Calculated properties

orthorhombic Co₃RuSi₈ (Cmmm, orthorhombic) by PET-OMat-S (machine-learned potential) → bulk modulus B 167 GPa
15R-ZnS by PBE+D4 (remark: doubtful: it includes the strain energy of another functional's geometry) → formation energy per atom -0.9 eV per atom; vs lab value: ZnS (sphalerite, F-43m): formation enthalpy -205.98 kJ/mol (298.15 K)